Simulation summary

* AlN, yttrium replacing aluminum paired with a vacancy on the nitrogen sublattice, charge -2, spin 1/2, about Cs symmetry, nucleus: Al with 3 N at 1.93 to 1.98 Å, 2.8 Å from the atom with the most spin: PBEsol on HSE06 geometries quadrupole coupling constant CQ(²⁷Al) -8.96 MHz, site spin magnetisation (Voronoi-cell integration) 0.081 electrons